DFT results

orthorhombic Zr3CN2 in Fmmm, #69 by DFT (PBEsol) → density of states within about 0.4 eV of the Fermi level 0.259 states/eV per atom
ScSbSTe2 in R3m, sheet, 3 layers by LDA (VWN) → computed band gap 0.00 eV
CdGe2I6 in P-3m1 by rev-vdW-DF2 → lattice constant a 4.245 Å, lattice constant c 20.70 Å
rhombohedral ordered Cd0.5Zn0.5Se in R3m, #160, point defect Hg_Zn, 1 in every 7 substituted by DFT-LDA → lattice constant a 4.116 Å, lattice constant c 20.32 Å, mean distance from the doped site to its 4 nearest neighbours 2.644 Å, change in volume per atom 1.770 %